{"compound": "the transition state of the gas-phase protolysis Cu(P(CH3)3)Cp + HCl → Cu(P(CH3)3)Cl + CpH", "system": "singlet path", "method": "ωB97X-D3(BJ)", "Cu-C distance (breaking bond) [Å]": 2.15, "bond order (Mayer) of the Cu–C bond undergoing cleavage": 0.96, "H-Cl distance (breaking bond) [Å]": 1.37, "bond order (Mayer) of the H–Cl bond undergoing cleavage": 0.75, "forming Cu–Cl bond length [Å]": 2.71, "Mayer bond order of the incipient Cu···Cl bond": 0.16}